* monoclinic CoLiKCl<sub>4</sub> (space group P2<sub>1</sub>/m): HSE06 hybrid DFT sizes of the largest moments within atomic spheres (Co) 2.59 μB
* monoclinic RhY<sub>2</sub>SrO<sub>6</sub> (space group P2<sub>1</sub>/c): HSE06 hybrid DFT sizes of the largest moments within atomic spheres (Rh) 0.60 μB
* NaLi2CoF6 (space group P1): HSE06 hybrid DFT sizes of the largest moments within atomic spheres (Co) 3.19 μB, sizes of the largest moments within atomic spheres (F) 0.13 μB
* SrCdTc₂O₈ (space group I-4): HSE06 hybrid DFT sizes of the largest moments within atomic spheres (Tc) 0.42 μB
* tetragonal FeHgCs<sub>2</sub>Br<sub>6</sub> (space group I4/mmm): HSE06 hybrid DFT sizes of the largest moments within atomic spheres (Fe) 3.61 μB
* NH4CuCl3 (space group P-4m2): HSE06 hybrid DFT sizes of the largest moments within atomic spheres (Cu) 0.67 μB
* triclinic MnLi<sub>2</sub>NaBr<sub>6</sub> (space group P1): HSE06 hybrid DFT sizes of the largest moments within atomic spheres (Mn) 4.00 μB
* triclinic Ti<sub>10</sub>BaS<sub>16</sub> (space group P-1): HSE06 hybrid DFT sizes of the largest moments within atomic spheres (Ti) 0.65 μB